{"compound": "Mg2SbCl", "space_group": "No. 156", "method": "LDA", "remark": "doubtful", "directionally averaged hole effective mass (harmonic mean) [m₀]": 0.240}
{"compound": "6H-SiC", "space_group": "P63mc", "system": "+1% uniaxial strain along [11-20]", "measured": "unstrained SiC (6H, P63mc): hole mass = 1 m_e", "method": "WC", "directionally averaged hole effective mass (harmonic mean) [m₀]": 0.637}
{"compound": "AuAlSe2", "space_group": "P63/mmc", "method": "mBJ", "directionally averaged hole effective mass (harmonic mean) [m₀]": 0.588}
{"compound": "Na3BN2", "space_group": "No. 14", "method": "AM05", "directionally averaged hole effective mass (harmonic mean) [m₀]": 3.251}